Calculated properties

| formula | symmetry | case | theory | remark | surface formation energy [J/m^2] |
|---|---|---|---|---|---|
| LiCu2Sn | Pmmn, No. 59 | (010) surface | r²SCAN | perhaps lowered by a distortion | 0.84 |
| Na2W2O5N | P4/mmm, No. 123 | (201) surface | r²SCAN | - | 1.24 |
| rhombohedral LaGaO3 | R-3c, No. 167 | (10-14) surface | r²SCAN | - | 1.19 |
| AlSi2As | R3m, No. 160 | (01-12) surface | r²SCAN | may be polar | 1.23 |
| CuGaGeSiAs2P2 | P1, No. 1 | (010) surface | r²SCAN | may be polar | 0.97 |
| HgAl2Te4 | I-4 | (110) surface | r²SCAN+rVV10 | may be polar | 0.54 |
| CaAs2O6 | P63/mcm | (20-23) surface | r²SCAN | - | 0.97 |
| Mn3Co4Ge | I4/mmm, No. 139 | (110) surface | r²SCAN | - | 2.16 |
| CsKAs | P4/mbm | (221) surface | r²SCAN+rVV10 | - | 0.30 |
| Mg5Zr2Sb4 | P-4m2, No. 115 | (001) surface | GGA-PBEsol | - | 0.58 |
| Zn3In20SnO32 | P-43m, No. 215 | (100) surface | r²SCAN+rVV10 | - | 0.90 |
| Na2LiMg2In3 | P-4m2, No. 115 | (100) surface | r²SCAN | - | 0.42 |
| YNi2InO7 | P4122, No. 91 | (110) surface, spin-unpolarized | r²SCAN+U | - | 2.21 |
| ordered HgSe0.75S0.25 | Pmn21, No. 31 | (010) surface | r²SCAN+rVV10 | perhaps lowered by a distortion | 0.27 |
| CsK2Sb | Fm-3m, No. 225 | (311) surface | r²SCAN+rVV10 | - | 0.41 |
| Fe5Co24 | I-43m, No. 217 | (211) surface | r²SCAN | - | 2.56 |
| In3GeO6 | Ia-3, No. 206 | (110) surface | r²SCAN+rVV10 | - | 0.60 |
| Zr3Ti5Re | P1, No. 1 | (001) surface | r²SCAN | - | 1.86 |
| RbBaBi | P-62m | (11-21) surface | r²SCAN | may be polar | 0.39 |
| TiIrSbO6 | P42nm | (110) surface | r²SCAN | - | 1.24 |
| ordered CdIn3SnAs0.5P4.5 | C2, No. 5 | (40-1) surface | r²SCAN+rVV10 | - | 0.86 |
| Pt7Cu | Fm-3m, No. 225 | (211) surface | r²SCAN | - | 1.98 |
| HfZrRuPtSb2 | Pmm2, No. 25 | (111) surface | r²SCAN | may be polar | 1.85 |
| ZnBeS2 | Pmc21, No. 26 | (110) surface | r²SCAN | - | 0.52 |